Simulation summary

crystal	symmetry	functional	result
Ta3Nb4Mn	P4/mmm	r2SCAN meta-GGA	electrons per atom (filled shells, Ta 5d) 4.0; band centre from the Fermi level (filled shells, Ta 5d) -1.70 eV; electrons per atom (filled shells, Nb 4d) 4.3; band centre from the Fermi level (filled shells, Nb 4d) -1.84 eV; electrons per atom (filled shells, Mn 3d) 5.7; band centre from the Fermi level (filled shells, Mn 3d) -2.21 eV
VMnFe4	P2/c, monoclinic	r2SCAN meta-GGA	electrons per atom (filled shells, V 3d) 3.9; band centre from the Fermi level (filled shells, V 3d) -2.31 eV; electrons per atom (filled shells, Mn 3d) 5.8; band centre from the Fermi level (filled shells, Mn 3d) -2.06 eV; electrons per atom (filled shells, Fe 3d) 6.8; band centre from the Fermi level (filled shells, Fe 3d) -2.36 eV
SrZnUO5	C2/c, monoclinic	r2SCAN meta-GGA	electrons per atom (filled shells, O 2p) 4.8; band centre from the valence band top (filled shells, O 2p) -2.27 eV
Sr3Rh8B6	Fmmm, orthorhombic	r2SCAN meta-GGA	electrons per atom (filled shells, Rh 4d) 8.3; band centre from the Fermi level (filled shells, Rh 4d) -3.11 eV; electrons per atom (filled shells, B 2p) 2.4; band centre from the Fermi level (filled shells, B 2p) -3.93 eV